First-principles data

Pd3 Pt1 W2 in Pmm2
functional: DFT (PBEsol)
average DOS within approximately ±0.2 eV of the Fermi level: 0.551 states/eV per atom
G_VRH: 131.1 GPa
Hill-averaged Young's modulus: 340.9 GPa
ν_VRH: 0.300
v_L (polycrystal): 5.255 km/s
transverse elastic wave velocity in the polycrystal: 2.809 km/s

Ga1 Mn1 Si1 in I4/mmm
functional: hybrid DFT (HSE06)
remark: without LO-TO splitting
highest-frequency Γ mode without LO–TO splitting: 504 cm-1

B2 Hf1 Ir2 in I4/mmm, at the lattice parameters of HfCo2B2
functional: DFT-LDA
average DOS within approximately ±0.2 eV of the Fermi level: 0.376 states/eV per atom

Na1 Nb1 O4 Rb2 in I-42m
functional: hybrid DFT (HSE06)
B_0: 32 GPa

Ga1 Li1 S1 Te1 in Cc
functional: MACE-MPA-0+D3(BJ) (machine-learned potential)
softest optical mode frequency at q = 0 (negative if unstable): 65.00 cm-1

S3 Se1 Te4 Zr4 in P3m1
functional: r2SCAN+rVV10
average DOS within approximately ±0.4 eV of the Fermi level: 0.233 states/eV per atom
G_VRH: 17.51 GPa
Hill-averaged Young's modulus: 44.02 GPa
elastic constant C11: 96.05 GPa
elastic constant C12: 23.31 GPa
elastic constant C13: 10.56 GPa

K3AuI2 in I4/mmm
functional: PET-MAD-S 1.6 (machine-learned potential)
elastic constant C44: 3.73 GPa
ν_VRH: 0.266
v_L (polycrystal): 2.364 km/s
transverse elastic wave velocity in the polycrystal: 1.336 km/s
θ_D from the mean sound velocity: 127.3 K

Sc2 Se1 Te2 in Cc, under +3% shear between [010] and [001]
functional: DFT (r2SCAN)
remark: without LO-TO splitting
highest-frequency Γ mode without LO–TO splitting: 276 cm-1

Hf3 S4 Se2 in Cm
functional: rVV10
harmonic mean of the directional hole effective masses: 0.420 m0
G_VRH: 24.26 GPa
Hill-averaged Young's modulus: 59.98 GPa
highest zone-center phonon frequency of the computed cell: 307.5 cm-1
ν_VRH: 0.236

BeMgSnSiP4 in I-4
functional: PBEsol+D3(BJ)
calculated direct band gap: 1.422 eV

Ni1 Ta3 in P4/mmm
functional: DFT (r2SCAN)
remark: without LO-TO splitting
highest-frequency Γ mode without LO–TO splitting: 187 cm-1

Lu1 Mg1 Y1 in I4mm
functional: DFT (PBEsol)
calculated band-gap energy: 0.00 eV

B2 N1 P1 in Pmn21
functional: DFT (r2SCAN)
cell volume per atom: 8.7 Å³ per atom

YZr2Al6 in P6/mmm
functional: MACE-MPA-0 (machine-learned potential)
G_VRH: 71.96 GPa
Hill-averaged Young's modulus: 172.3 GPa
elastic constant C11: 188.4 GPa
elastic constant C12: 43.53 GPa
elastic constant C13: 60.91 GPa
elastic constant C33: 147.8 GPa

Ca1 Cd1 Se2 in R-3m
functional: PET-OMat-S+D3(BJ) (machine-learned potential)
softest optical mode frequency at q = 0 (negative if unstable): 91.74 cm-1
lattice thermal conductivity (κ_xx + κ_yy + κ_zz)/3 at room temperature: 2.083 W m-1 K-1
in-plane (⊥ c) lattice thermal conductivity at room temperature: 2.030 W m-1 K-1
κ_ph ∥ c at room temperature: 2.190 W m-1 K-1
mean κ_lat of the monoisotopic crystal at room temperature: 2.103 W m-1 K-1

F5 Na2 Sc1 in Immm, under 6 GPa
functional: r2SCAN+SOC
cell volume per atom: 12.9 Å³ per atom

Au4SnSb in P4mm
functional: DFT (r2SCAN)
a: 4.306 Å
c: 6.743 Å
density: 13.66 g/cm³
mean nearest-neighbour distance: 2.778 Å
average distance from Au to its 9 nearest neighbors: 2.954 Å

Ca2 Mg1 S1 Te2 in Immm
functional: DFT (PBEsol)
transverse elastic wave velocity in the polycrystal: 2.683 km/s
θ_D from the mean sound velocity: 296.3 K

In2Al4N3As3 in P3m1
functional: DFT (r2SCAN)
remark: without LO-TO splitting
highest-frequency Γ mode without LO–TO splitting: 728 cm-1

Al1 Nb1 O4 in Pnc2, uniaxially strained by +1.6% along [100]
functional: hybrid DFT (HSE06)
cell volume per atom: 10.1 Å³ per atom

Hg3 Mg3 S4 Te2 in P3m1
functional: rev-vdW-DF2
cell volume per atom: 27.9 Å³ per atom

Ca1 Cu2 Ge2 in I4/mmm
functional: optB88-vdW
remark: doubtful: it includes the strain energy of another functional's geometry
formation energy: -0.38 eV atom⁻¹

Ge4 Ta3 V4 W1 in I4mm
functional: DFT (PBEsol)
formation energy: -0.32 eV atom⁻¹

Ga4 Mn1 in Im-3m, under biaxial strain of +2% in the (111) plane
functional: hybrid DFT (HSE06)
magnetic moment: 0.00 Bohr magnetons per atom

N1 O3 Tl1 in R3m, at the lattice parameters of KNO3
functional: rMS-RPBEl
calculated direct band gap: 3.362 eV

Ge1 W3 in Pm-3n, at the lattice parameters of Cr3Ge
functional: SevenNet-l3i5 (machine-learned potential)
remark: without LO-TO splitting
highest-frequency Γ mode without LO–TO splitting: 450 cm-1

Hf2 La1 Nb1 O8 in I-4
functional: MACE-MPA-0 (machine-learned potential)
remark: doubtful: the cell is unstable against strain in DFT
elastic constant C11: 247.6 GPa
elastic constant C12: 103.3 GPa
elastic constant C13: 95.67 GPa
elastic constant C33: 219.0 GPa
elastic constant C44: 15.11 GPa

Ba3 S1 Se3 Sr3 Te2 in Cm
functional: vdW-DF-C09
harmonic mean of the directional hole effective masses: 0.445 m0

Br5 Ga1 Na4 in I4/m
functional: r2SCAN0
calculated band-gap energy: 4.68 eV

AgCu7 in P4/mmm
functional: DFT (PBEsol)
formation energy: 0.04 eV atom⁻¹

rocksalt InN in Fm-3m
functional: DFT (r2SCAN)
G_VRH: 109.4 GPa
Hill-averaged Young's modulus: 274.4 GPa
elastic constant C11: 293.6 GPa
elastic constant C12: 132.2 GPa
elastic constant C44: 134.1 GPa
highest zone-center phonon frequency of the computed cell: 501.7 cm-1

InGa5ScSb7 in R3m
functional: hybrid DFT (HSE06)
electron effective mass: 0.06 m0